When Al2CoRh2MnTi2 (P-4m2) is calculated with PET-OMat-S (machine-learned potential), the energy of formation is -0.76 eV per atom. We ran mBJ on TaScSr2O6 (P4/mmm) (keeping the Ba2ScTaO6 lattice) and found that its mean electron mass is 0.59 electron masses. We ran WC on NbAg2 (Immm) (on the lattice of NbPd2) and found that its density of states within about 0.2 eV of the Fermi level is 0.591 states/eV per atom and its mean Fermi velocity is 3.954 10⁵ m/s. When Ca4AgPd3Zn2 (C2) is calculated with r2SCAN+rVV10, the volume is 21.5 Å³ per atom. When Hg2Mg3Se2Te3 (Imm2) is calculated with vdW-DF-C09, the hole mass (harmonic mean over directions) is 0.343 m_e. When CrMn2Pd (Fm-3m) is calculated with MS-B86bl, the density of states within about 0.2 eV of the Fermi level is 0.752 states/eV per atom, the mean Fermi velocity is 2.869 10⁵ m/s, the spin polarisation near the Fermi level is -13.91 % and the largest spin moment on one atom is 4.022 μB. We ran DFT-PBEsol on Al3Ga2InP6 (P3m1) (remark: doubtful) and found that its static permittivity is 11.7. We ran DFT-r2SCAN on BiAs3Se6 (P21/m) (+1.5% biaxial strain in the (001) plane) and found that its hole mass (harmonic mean over directions) is 0.682 m_e, its energy relative to the unstrained cell is 2.030 meV/atom and its mean in-plane stress, positive in tension is 0.820 GPa. We ran r2SCAN+rVV10 on InCu4Ca (F-43m) (at 6 GPa) and found that its density of states within about 0.2 eV of the Fermi level is 0.424 states/eV per atom. When PbHg4S3Te2 (I4/mmm) is calculated with DFT-HSE06, the density of states within about 0.2 eV of the Fermi level is 0.241 states/eV per atom. When Ag6RbCsSe4 (Cm) is calculated with DFT-r2SCAN, the energy of formation is -0.53 eV per atom. We ran r2SCAN+D3(BJ) on zirconium diselenide (ZrSe2) (R-3m) and found that its shear modulus (Hill average) is 16.86 GPa, its Young's modulus (Hill average) is 43.24 GPa, its elastic constant C11 is 115.0 GPa, its elastic constant C12 is 24.39 GPa and its elastic constant C13 is 9.42 GPa. We ran MACE-MPA-0 (machine-learned potential) on TlPd8 (I4/mmm) and found that its bulk modulus is 136 GPa. When orthorhombic SiSe2 (Ibam) (+3% biaxial strain in the (001) plane, other dimensions held) is calculated with rev-vdW-DF2, the energy relative to the unstrained cell is 2.900 meV/atom and the mean in-plane stress, positive in tension is 0.603 GPa. When PbAgTeF (P4/nmm) is calculated with DFT-r2SCAN, the energy of formation is -1.11 eV per atom. We ran r2SCAN+D3(BJ) on tetradymite-type Bi2Se2Te and found that its mean electron mass is 0.15 electron masses. We ran mBJ on BaAl2ZrO6 (P4/mmm) and found that its hole mass (harmonic mean over directions) is 2.474 m_e. When Mn5V4O12 (C2/c) is calculated with mBEEF (remark: doubtful: it includes the strain energy of another functional's geometry), the energy of formation is -2.35 eV per atom. When PbGeGa2F10 (C2) is calculated with DFT-PBEsol (remark: doubtful), the hole mass (harmonic mean over directions) is 5.221 m_e. We ran DFT-PBEsol on AuIrS4 (P2/m) (biaxially strained by +2.25% in the (001) plane) and found that its calculated smallest direct gap is 0.951 eV. We ran PET-OMat-S (machine-learned potential) on PdMnN2 (I-42d) and found that its elastic constant C44 is 14.86 GPa, its Poisson's ratio (Hill average) is 0.445, its longitudinal speed of sound in a polycrystal is 5.727 km/s, its transverse speed of sound in a polycrystal is 1.799 km/s and its elastic Debye temperature is 271.6 K. We ran DFT-PBEsol on Y2GeC (P63/mmc) and found that its bulk modulus is 89 GPa. We ran DFT-r2SCAN on HfSc2MgO (P4/mmm) (remark: doubtful) and found that its lattice constant c is 4.403 Å and its mean distance from the Hf site to its 2 nearest neighbours is 2.202 Å. We ran rSCAN on cubic perovskite NbSrO3 and found that its density of states within about 0.2 eV of the Fermi level is 0.245 states/eV per atom.